Simulation summary

At the rVV10 level, MgCuZn2O4 [Pmm2, #25] shows an isotropic shear modulus μ (Hill approximation) of 23.33 GPa, a Young's modulus (Voigt–Reuss–Hill average) of 62.08 GPa, a highest spin magnetic moment among all atomic sites of 0.605 μ_B, a ν_H of 0.330, an isotropic aggregate V_P of 4.543 km/s and a v_t (polycrystal) of 2.286 km/s.
According to MACE-MPA-0+D3(BJ) (machine-learned potential), Li2TlBiI4Br2 [P1, #1] has an isotropic shear modulus μ (Hill approximation) of 6.61 GPa, a Young's modulus (Voigt–Reuss–Hill average) of 17.18 GPa, a ν_H of 0.300, an isotropic aggregate V_P of 2.154 km/s, a v_t (polycrystal) of 1.150 km/s and a θ_D from the mean sound velocity of 115.4 K.